Simulation summary

Na2TaVO6 (R3) | DFT (LDA) | conduction-band effective mass 1.44 m_0
monoclinic Hf$_{2}$S$_{2}$Se$_{4}$Sn (Cm, No. 8) | PBE+D3(BJ) (remark: doubtful) | conduction-band effective mass 0.58 m_0
2H-SSeW (P6$_{3}$mc, No. 186), two-dimensional (2D) nanosheet, 3 layers | DFT (LDA) | conduction-band effective mass 0.57 m_0
Ba2CaPbZr4O12 (I4/mmm) | WC | conduction-band effective mass 0.50 m_0
monoclinic AlO$_{3}$Sc (C2/m, No. 12) | DFT-PBEsol | conduction-band effective mass 1.31 m_0
rhombohedral BaPbSSe (R3m, No. 160) | DFT-PBEsol | conduction-band effective mass 0.25 m_0
orthorhombic BN (Fmm2, No. 42), two-dimensional (2D) nanosheet, 1 layer | non-SCC DFTB+LJ (tight binding) | conduction-band effective mass 0.53 m_0
SnGeSiN4 (P21/m) | PBE+D3(BJ) | conduction-band effective mass 0.29 m_0